According to PBEsol, the (001) surface of tetragonal WSi2 in I4/mmm (7.8 Å film) has a surface energy σ of 2.7 J/m^2. According to LDA, the (010) face of Zn2Li3SbO6 in C2/m, No. 12 (13.4 Å thick film) has a surface energy σ of 1.2 J/m^2. According to PBE, the (100) face of intermetallic Li9Al4 in P-1, No. 2 (8.7 Å thick film) has a surface energy σ of 0.9 J/m^2. According to PBEsol, the (100) face of YMnSi (yttrium manganese silicide) in P4/nmm, No. 129 (9.7 Å thick film) has a surface energy σ of 1.8 J/m^2. According to TPSS, the (110) face of orthorhombic tridymite (SiO2) in C2221, No. 20 (13.2 Å thick film) (remark: doubtful: it includes the strain energy of another functional's geometry) has a surface energy σ of 1.8 J/m^2. Experimentally, SiO2 (phase not stated) has a mean surface energy of 0.287 J/m² (surface free energy in vacuo). At the PBE level, the (100) surface of ZnO in P42/mnm (5.5 Å film) (remark: doubtful: it includes the strain energy of another functional's geometry) shows a surface energy σ of 0.6 J/m^2. According to PBE, the (010) surface of Pt6STe5 in Cm (11.7 Å film) (remark: doubtful: it includes the strain energy of another functional's geometry) has a surface energy σ of 0.9 J/m^2. According to MACE-MPA-0 (machine-learned potential), the (100) face of intermetallic PtCu3 in P2/m, No. 10 (12.6 Å thick film) has a surface energy σ of 1.7 J/m^2. At the PET-OMat-S (machine-learned potential) level, the (11-20) face of InAl2N3 (indium aluminum nitride) in P3m1, No. 156 (9.8 Å thick film) shows a surface energy σ of 1.5 J/m^2. According to revPBE+D3, the (100) face of Cd2Hg2ZnS5 (cadmium mercury zinc sulfide) in Imm2, No. 44 (4.1 Å thick film) has a surface energy σ of 0.5 J/m^2. According to PBEsol, the (10-10) face of intermetallic RuNi in R-3m, No. 166 (4.5 Å thick film) has a surface energy σ of 2.9 J/m^2. At the PET-OMat-S (machine-learned potential) level, the (100) face of intermetallic Ti2Cu in I4/mmm, No. 139 (4.3 Å thick film) shows a surface energy σ of 2.0 J/m^2. At the PBEsol level, the (11-20) face of MnNiTe2 (manganese nickel telluride) in R-3m, No. 166 (3.8 Å thick film) (remark: doubtful) shows a surface energy σ of 0.6 J/m^2. According to PET-OMAD-S (machine-learned potential), the (100) face of GeSiO4 in Pmn21, No. 31 (7.0 Å thick film) has a surface energy σ of 2.4 J/m^2. According to PBE, the (010) face of Pd2Pt4Ge3 (palladium platinum germanide) in Amm2, No. 38 (17.3 Å thick film) has a surface energy σ of 1.3 J/m^2. At the LDA (VWN) level, the (110) face of β-Sn (10.3 Å thick film) (remark: doubtful: it includes the strain energy of another functional's geometry) shows a surface energy σ of 0.7 J/m^2. In experiments on Sn (I41/amd), the mean surface energy is 0.68 J/m² (at the melting point). According to PBEsol, the (010) face of Si3GeC2 in Cc, No. 9 (10.1 Å thick film) has a surface energy σ of 1.5 J/m^2. At the PBEsol level, the (010) surface of PtNiGeSi in P21/m (7.1 Å film) shows a surface energy σ of 1.7 J/m^2. At the PBEsol level, the (001) face of β-Co (20.8 Å thick film) shows a surface energy σ of 2.9 J/m^2. In experiments on Co (Fm-3m), the mean surface energy is 2.282 J/m² (high temperature, near melting point). According to PBEsol, the (010) face of Mn2PAs in Pmc21, No. 26 (5.9 Å thick film) has a surface energy σ of 2.3 J/m^2. According to PBE, the (111) face of fcc Cu (16.5 Å thick film) (remark: doubtful: it includes the strain energy of another functional's geometry) has a surface energy σ of 1.3 J/m^2. Experiment gives Cu (Fm-3m) a mean surface energy of 1.67 J/m² (solid-vapour, used for boundary data at 1065 C). At the r²SCAN level, the (001) face of LiTiO2 (lithium titanium oxide) in I41/amd, No. 141 (6.3 Å thick film) shows a surface energy σ of 1.0 J/m^2. At the LDA level, the (100) face of intermetallic Ag3Al in Pmmn, No. 59 (6.9 Å thick film) (remark: doubtful: it includes the strain energy of another functional's geometry) shows a surface energy σ of 1.3 J/m^2. At the PBE level, the (110) face of intermetallic Hf2Au in I4/mmm, No. 139 (4.5 Å thick film) (remark: doubtful: it includes the strain energy of another functional's geometry) shows a surface energy σ of 1.8 J/m^2. At the PBE level, the (001) face of ZnWO4 (zinc tungsten oxide) in P2/c, No. 13 (7.5 Å thick film) shows a surface energy σ of 0.9 J/m^2. According to SevenNet-0 (machine-learned potential), the (001) face of NbTi2CN2 in Immm, No. 71 (18.3 Å thick film) has a surface energy σ of 2.4 J/m^2. At the PBE level, the (10-10) face of D019 Co3Mo (8.8 Å thick film) shows a surface energy σ of 2.8 J/m^2. At the r²SCAN level, the (10-10) surface of 6H-ZnS in P63mc (7.7 Å film) shows a surface energy σ of 0.9 J/m^2. According to PET-OMat-S (machine-learned potential), the (110) surface of TiTaRu2 in Fm-3m (8.8 Å film) has a surface energy σ of 2.1 J/m^2. According to RPBE, the (110) face of B1 ScN (11.1 Å thick film) (remark: doubtful: it includes the strain energy of another functional's geometry) has a surface energy σ of 2.7 J/m^2. At the PBEsol level, the (001) surface of RuNiGe2 in P21/m (12.6 Å film) shows a surface energy σ of 1.8 J/m^2. At the CHGNet 0.3.0 (machine-learned potential) level, the (001) face of orthorhombic MnP (8.8 Å thick film) shows a surface energy σ of 0.9 J/m^2.